Sc2V2O7 (Fd-3m) was studied in r²SCAN, where its formation energy from the elements equals -3.13 eV/atom.

Within r²SCAN, Sc2InGa2 (P4/mbm) is found to have a volume per atom of 19.8 Å³ per atom.

Within HSE06, Ta13O33 (C2/m) is found to have a theoretical E_gap of 0.00 eV.

Within r²SCAN, InScCaTeSe6 (C2, monoclinic) is found to have a volume per atom of 28.1 Å³ per atom.